Ti2Co3Al [P4/mmm] / MACE-MPA-0 (machine-learned potential) / bulk modulus B: 169 GPa
CaPd6Bi [Amm2] / SevenNet-l3i5 (machine-learned potential) / bulk modulus B: 119 GPa